Br1 Mg1 O6 Tl1 (P-31c) by r2SCAN-L → density of states N(E) averaged over approximately EF ± 0.4 eV 0.396 states/eV per atom, configurational energy (P312 ordering taken as zero) -16.32 meV/atom
Co2 Cu1 V1 Zr2 (C2/m) by TM → density of states N(E) averaged over approximately EF ± 0.4 eV 1.078 states/eV per atom
C3 Si4 Sn7 (R3m) by PBEsol → density of states N(E) averaged over approximately EF ± 0.4 eV 0.301 states/eV per atom
Ti4Ag3Au5 (I4mm), I4mm order with 60% unlike pairs by TPSS → density of states N(E) averaged over approximately EF ± 0.4 eV 0.439 states/eV per atom
Al8 Nb1 Ti3 (Cm), +2% axial strain along [010] at fixed cross-section by PBEsol → density of states N(E) averaged over approximately EF ± 0.4 eV 0.460 states/eV per atom, strain energy 3.625 meV/atom, uniaxial stress σ (positive in tension) 3.936 GPa
Ge6 Si1 Sn5 (P3m1), -2% (0001) biaxial strain by AM05 → density of states N(E) averaged over approximately EF ± 0.4 eV 0.097 states/eV per atom, strain energy 8.956 meV/atom, average in-plane stress (σxx + σyy)/2 (tensile > 0) -2.653 GPa
Ti2Hf2O7 (C2/m) by PBEsol (remark: doubtful: it relaxed to a cell whose proportions differ from the given one's by over 8%) → density of states N(E) averaged over approximately EF ± 0.4 eV 0.373 states/eV per atom, spin polarisation near the Fermi level 70.29 %, largest local spin magnetic moment μ_spin 0.806 μ_B
Hf3 Se5 Te3 Ti1 (P3m1), uniaxial strain ε = +1.6% along [1-100] by LDA → density of states N(E) averaged over approximately EF ± 0.4 eV 0.307 states/eV per atom
Co4 Fe1 Ni8 (C2/m), at 2 GPa by PBEsol → density of states N(E) averaged over approximately EF ± 0.4 eV 1.133 states/eV per atom, spin polarisation near the Fermi level -61.45 %, largest local spin magnetic moment μ_spin 2.629 μ_B
Nb1 S1 Se7 W3 (P3m1) by TASK → density of states N(E) averaged over approximately EF ± 0.4 eV 0.209 states/eV per atom
Au7In2Ga2 (C2/m), at 5 GPa by r²SCAN → density of states N(E) averaged over approximately EF ± 0.4 eV 0.244 states/eV per atom
Ag3 Co1 In6 Ni2 (Pm) by HSE06 → density of states N(E) averaged over approximately EF ± 0.4 eV 0.271 states/eV per atom